DFT results

Q: What does HISS give for Os_Zr in monoclinic zirconium(IV) oxide (total magnetic moment 2 μB for q = +2 and 3 μB for q = +1) (remark: this method missed its lab check)?
A: The transition level above valence band (+2/+1) is 1.58 eV and the transition level below conduction band (+2/+1) is 4.55 eV.

Q: What does r2SCAN+rVV10 give for a C atom (bonded to 3 H and C; one of 2 alike) of intact adsorbed ZnEt2 on clean MgO(100) slab (areal coverage of 0.71 per square nanometer)?
A: The shortest bond length C-H is 1.09 Å, the longest bond length C-H is 1.10 Å, the bond length C-C is 1.54 Å and the height above the adsorbate-free surface's top heavy atom is 3.4 Å.